Simulation summary

crystal  symmetry  system  functional  volume [Å³/atom]
IrZnCuGa  F-43m  -  LDA  12.9
TiVSi  P4/nmm  -  AM05  14.1
CdYSn2  P4/mmm  -  PET-MAD-S 1.6 (machine-learned potential)  24.7
Ca2Ga2Al2Se3S5  P1  -  HSE06  24.2
BaAg3Si  I4mm  -  HSE06  23.6
ZrIr2Zn  P4/mmm  +0.75% biaxial strain in the (110) plane  PBEsol  15.4
CuInGa4Te8  P-42m  -  r²SCAN+rVV10  30.5
Pt3Al  Pm-3m  +1.6% (110) biaxial strain  MEAM (force field)  14.7